Calculated properties

isolated Pb adatom on Mo(110)
functional: r²SCAN+rVV10
nearest Mo neighbor distance in the transition-state geometry of the most favorable hop: 2.84 angstrom
saddle-point height over the outermost atom of the clean surface, lowest-energy hopping path: 2.43 angstrom
Bader charge at the saddle point of the lowest-barrier hop: 0.05 e
adatom local spin magnetic moment, magnitude, by Hirshfeld analysis at the saddle of the minimum-barrier hop: 0.00 Bohr magnetons